First-principles data

CaIn3P3 (P3m1) was studied in DD-r2SCANH with spin-orbit coupling, where its excess of the least direct gap over the band gap by DD-r2SCANH equals 0.00 eV.
monoclinic indium tin chloride InSn2Cl5 (P2_1/c, #14) was studied in an independent-particle absorption spectrum (r2SCAN+rVV10, shifted to HSE06's gap), where its birefringence at 589 nm equals 0.073, its refractive index at 589 nm equals 2.36 and its theoretical height of the onset of absorption above the band gap equals 0.14 eV.
RbGaO2 (Pbca) was studied in DFT-r2SCAN, where its volume equals 16.2 Å³ per atom.
Within r2SCAN+rVV10, orthorhombic lithium niobium oxide Li3NbO4 (Cmcm, #63) (remark: with a line 81% as strong at 275 cm⁻¹) is found to have a strongest Raman line between 120 and 400 cm⁻¹ of 357 cm⁻¹.
hexagonal potassium titanium hydride K2TiH6 (P-62m, #189) was studied in DFT-r2SCAN, where its volume equals 11.4 Å³ per atom.
orthorhombic intermetallic CaCuGa (Imm2, #44) was studied in DFT-r2SCAN, where its resistivity at 300 K equals 24.3 μΩ cm.
Within r2SCAN+rVV10, triclinic Cl3F3RbV (P1, #1) (spin polarization neglected) is found to have a theoretical least direct gap of 1.32 eV.
CsCu2Cl3 (Cmcm) was studied in r2SCAN+rVV10, where its mean electron mass equals 0.42 electron masses.
Within DFT-r2SCAN, cubic Al3B4Na3O12 (F-43c, #219) is found to have an electronic permittivity of 2.06, a lowest optical vibration of 56 cm⁻¹, a highest vibration at Γ, with the longitudinal shift of 1396 cm⁻¹ and a polar coupling factor 1/ε∞ − 1/ε0 of 0.234.
monoclinic Cd5I2Te4 (Cm, #8) was studied in DFT-r2SCAN, where its hole mass in the heaviest direction equals 2.54 mₑ, its holes' distance to the next band at their edge equals 0.07 eV, its electrons' least distance to the next band, among the states near their edge equals 0.76 eV and its holes' least distance to the next band, among the states near their edge equals 0.00 eV.
Within DFT-r2SCAN, ZrMoP (P-62m) is found to have a theoretical band gap of 0.00 eV.
Within r2SCAN+rVV10, orthorhombic Cl6Pb4S (Imm2, #44) is found to have a volume of 26.5 Å³ per atom.
Within DFT-r2SCAN, orthorhombic tantalum nickel silicide TaNiSi (Pnma, #62) is found to have a density of 11.19 g/cm³, an energy above competing phases of -66 meV/atom, a cohesive energy of 6.47 eV/atom and a states at Fermi level of 0.53 per eV per atom.
cubic terbium sulfide Tb3S4 (I-43d, #220) was studied in DFT-r2SCAN, where its energy of formation equals -2.31 eV per atom.
rhombohedral BrCu3S3Te (R3m, #160) was studied in DFT-HSE06, where its theoretical least direct gap equals 2.09 eV, its density equals 4.86 g/cm³ and its energy above competing phases equals 6 meV/atom.
LiNbPtZn (F-43m) was studied in DFT-PBE, where its energy of formation equals -0.46 eV per atom.